Simulation summary

[r²SCAN+rVV10] monoclinic (P21/c) Hf0.5Zr0.5O2 with La on 3.12% of the cation sites, Y on 3.12% of the cation sites and compensating vacancies on 1.56% of the O sites, stress-free, one quasi-random Hf15Zr15LaYO63 cell: Bader charge of La (average) = 2.13 e, Bader charge of Hf (average) = 2.72 e, Bader charge of Zr (average) = 2.68 e, Bader charge of Y (average) = 2.24 e, Bader charge of O (average) = -1.35 e